Calculated properties

With hybrid DFT (HSE06), we obtain for interstitial molecular N2 in amorphous InGaZnO4 quenched at 270 K/ps (adjacent to a void, where the 0 charge state is an intact N2 molecule with one N coordinated to no cation and the other to In at 2.52 Å, EF at the conduction band edge, with respect to gaseous N2) (remark: a learned potential made the glass; not checked against measurements; without dispersion; one site in one model) a defect formation energy E^f[X^q] for q = 0 of 1.11 eV.
Calculations on a regular Si atom (as a self-trapping site) near the interface of amorphous SiO2 on amorphous InGaZnO4 (model 2) (4-coordinated site (all O) in amorphous SiO2, 6.1 Å away from interface 2) with hybrid DFT (HSE06) (remark: one site in one model) yield a net spin magnetic moment in charge state 0 of 0.00 μ_B.
Calculations on Sn on Ga's site next to a vacancy of Ga in zinc-blende GaAs [F-43m] (net spin 2 μB at charge 0 and 1 μB at charge -1) with DD-r²SCAN yield a configuration coordinate displacement ΔQ for the 0/-1 transition of 3.20 amu^½ Å and a maximum atomic displacement between charge states 0 and -1 of 0.18 Å.
Calculations on Ge on Si's site next to interstitial Cu in α-quartz SiO2 [P3221] (charge +1, atom: Cu with 2 O at 1.92 Å, part of the defect) with DFT (r2SCAN) yield a ground-state partial charge on copper from Bader analysis of 0.72 e.